Simulation summary

crystal & theory & remark & ΔE of reaction with adsorbates at infinite separation [eV] \\
\hline
the reaction CH3CH2CHC* → CH3CHCHC* + H* on Si-terminated ZrSi2(021) (axes c < a < b) & optB88-vdW//rev-vdW-DF2 & not checked against measurements & -0.31 \\